Cleavage fracture on a (111) plane decorated with Li_Ir substitutional defects in Ir (space group Fm$\bar{3}$m) (3.91 Li atoms/nm² (1 per 4 primitive surface cells), charge-neutral supercell, cleaved between atomic layers 2.22 Å apart) was studied in DFT-r2SCAN (remark: this method missed its lab check), where its change in the relaxed work of separation per Li atom (its segregation energy from the crystal to the new surface, negative if it embrittles) equals 0.01 eV and its relative change in the relaxed work of separation (from the pure crystal's) equals 0.2 %.
Within rev-vdW-DF2, the band of the Mo-Cl stretch of Cl bonded to Mo (3 modes per cell) at the reacting site after the step O-H* + MoCl5 → O-MoCl4* + HCl on hydroxylated α-Al$_{2}$O$_{3}$(0001) (15.3 bridging OH/nm²) (cell area 1.4 nm²) (remark: not checked against measurements; the product may have lower forms; less sure, as it couples to atoms that were held) is found to have an infrared intensity (per cell, field normal to the surface) of 27 km/mol.
Within LAK on r2SCAN geometries, an O atom (bonded to 2 In and 2 Zn; 2.61 Å from the defect) at an O vacancy holding one H (charge +1; as H on metal; the missing O was bonded to 4 In; nearest metals In at 2.1 Å, In at 2.2 Å, In at 2.4 Å, In at 2.7 Å and Zn at 3.0 Å) in amorphous phase of In-Ga-Zn-O with 2:1:3 cation stoichiometry (remark: such values missed their lab check; a learned potential made the glass) is found to have a quadrupole coupling C_Q of ¹⁷O of 2.38 MHz.
An O vacancy (charge 0; 4.9 Å into the amorphous SiO2 from the interface; nearest its centre are Si at 1.3 Å, Si at 1.4 Å and O at 2.2 Å) in a stack of monoclinic HfO$_{2}$(001)/amorphous SiO$_{2}$ stack was studied in PBEsol on HSE06 geometries (remark: atoms' shifts narrowly missed their lab check; one small model of the interface), where its initial-state O 1s binding-energy shift caused by the defect (one atom 2.7 Å from the defect's centre) equals -0.05 eV, its initial-state O 1s binding-energy shift caused by the defect (one atom 3.2 Å from the defect's centre) equals -0.05 eV, its initial-state O 1s binding-energy shift caused by the defect (one atom 3.4 Å from the defect's centre) equals 0.06 eV, its initial-state Si 2p binding-energy shift caused by the defect (one atom 3.4 Å from the defect's centre) equals 0.06 eV, its initial-state Si 2p binding-energy shift caused by the defect (one atom 3.5 Å from the defect's centre) equals 0.06 eV and its initial-state O 1s binding-energy shift caused by the defect (one atom 3.7 Å from the defect's centre) equals -0.10 eV.
the cleavage of the Ga–P bond by H$_{3}$PO$_{4}$ in water for the Ga(OH)$_{2}$(H$_{2}$O)-PH$_{2}$ cluster model of GaP (explicit solvation by 6 further H2O, 1 mol dm⁻³ etchant, mechanism in which the metal first coordinates the new ligand) was studied in r2SCAN-D4/SMD//B3LYP-D4 (remark: this method missed its lab check; the change with temperature is unreliable; the metal has fewer neighbors than in many solids, so may react far more easily than its film; the metal may hold too few waters; ωB97M-V's barriers on metals are below measured ones), where its log10 of the Eyring rate per bond in s⁻¹ (80 °C, 1 mol/L of etchant) equals 4.9 and its log10 of the Eyring rate per bond in s⁻¹ (160 °C, 1 mol/L of etchant) equals 6.3.
diffusion of hydrogen along the Σ5 (210)[001] symmetrical tilt grain boundary in body-centered cubic molybdenum was studied in DFT-r2SCAN (remark: this method missed its lab check), where its segregation energy from its most stable site in bulk Mo (negative if bound) equals -0.88 eV.
Within DFT-PBEsol, random substitution of rhodium by hafnium in Rh (space group Fm$\bar{3}$m) (c = 12.0/100 per lattice site) is found to have a shortest distance from Hf to the nearest Hf of 2.83 Å, a shortest distance from Hf to the nearest Rh of 2.54 Å and a shortest distance from Rh to the nearest Rh of 2.59 Å.
Within r2SCAN ΔSCF on r2SCAN+rVV10 geometries, a Si atom (in SiH2; bonded to 2 H, and to 2 O of the surface) of reacted SiH2I2 (split into SiH2 (on O) and 2 × I (on Ga)) on pristine (010) facet of β-phase Ga$_{2}$O$_{3}$ (surface coverage 0.73 nm⁻²) (remark: not checked against measurements; the surface is metastable, as it has a lower form; other products may be lower) is found to have a core-level Si 2p3/2 binding-energy shift (relative to Si bonded to 2 H and 2 I in gaseous SiH2I2) of -0.02 eV, an initial-state part of the Si 2p3/2 shift (relative to Si bonded to 2 H and 2 I in gaseous SiH2I2) of 0.69 eV and a final-state (screening) part of the Si 2p3/2 shift (relative to Si bonded to 2 H and 2 I in gaseous SiH2I2) of -0.71 eV.
a regular Ge-O bond near the interface of GeO2 on Ge(001) (1.4 Å into the amorphous GeO2 from interface 1, total charge 0, reaction: Ge-O + H2 → Ge-H + H-O) was studied in DFT-HSE06 (remark: one path at one site in one model; may include a change elsewhere in the stack; not checked against measurements), where its forward barrier equals 1.53 eV, its reverse barrier equals 1.81 eV and its reaction energy (final less initial state) equals -0.28 eV.
Within DFT-r2SCAN, wurtzite AlN co-doped with B (4.17% of cation sites) and La (4.17% of cation sites) (zero stress, one Al$_{44}$B$_{2}$La$_{2}$N$_{48}$ SQS supercell, coherent switching path through the planar layered-hexagonal structure) (remark: the same calculation in r2SCAN+rVV10 missed its lab check; real films switch at far lower fields) is found to have an intrinsic coercive field from the path's steepest slope (forward) of 35.8 MV/cm and an intrinsic coercive field from the path's steepest slope (backward) of 38.2 MV/cm.
Within rev-vdW-DF2, an ordered monolayer of the alkene C13H24 (Si-H* + R-CH=CH2 → Si-CH2CH2R*, R = undec-10-enyl) on Si(111) with a full monolayer of atomic H in atop positions (grafting density 3.13 molecules/nm², 2 per simulation cell) (remark: this kind of calculation missed its lab check; such changes were mostly too negative) is found to have a change in work function on coating (the step in the vacuum level, with no band bending) of -0.49 eV.
Within DFT-PBEsol, the band of the bend of OH bonded to two Hf (the higher in wavenumber of 2 such; one mode per cell) at the reacting site before the step O-H* + GaEt3 → O-GaEt2* + C2H6 on ($\bar{1}$11) facet of monoclinic HfO$_{2}$ hydroxylated to 2.3 terminal and 2.3 bridging OH sites per nm² (cell area 1.3 nm²) (remark: not checked against measurements) is found to have an infrared intensity (per cell, field normal to the surface) of 0.0 km/mol.
Within r2SCAN on r2SCAN+rVV10 geometries, HfS2 (P-3m1) with N on 5.56% of the S sites (1.7×10²¹ cm⁻³) (bulk layered crystal, periodic array of neutral dopants, at the undoped r2SCAN+rVV10 lattice) (remark: the same calculation in HSE06 missed its lab check) is found to have a change from spin-orbit coupling in the optical effective mass (undoped host with as many holes in rigid bands) of 7 %.
Within r2SCAN+rVV10, a free-standing fluorite-type CeO$_{2}$ (Fm-3m) nanosheet with (110) faces and 8 cation layers (under +2% biaxial strain, clean surfaces) (remark: not checked against measurements; the k-mesh can miss a band edge) is found to have an electron affinity (from the bulk band edge, mean of both faces) of 3.42 eV.
A surface Al atom (bonded to 3 N and F; 1.8 Å below the adsorbate-free surface's top heavy atom) beside intact adsorbed InMe3 on AlN(0001) slab with three F adatoms per four first-layer Al atoms (surface coverage 1.00 nm⁻²) was studied in r2SCAN+rVV10 (remark: the slab has an unscreened polarization field; partly dissociated, with a bond stretched by over 18%; at best metastable, as a reacted form is lower; a bond of the surface opens), where its shortest bond length Al-N equals 1.86 Å, its longest bond length Al-N equals 1.92 Å and its bond length Al-F equals 1.93 Å.
The etch reaction LaF3(s) + 2 CH3SH(g) → LaF(SCH3)2(g) + 2 HF(g) of bulk LaF3 (space group P-3c1) was studied in ωB97M-V//r2SCAN+rVV10 (remark: only r2SCAN+rVV10 has a lab check's verdict), where its overall reaction energy per atom removed equals 6.64 eV.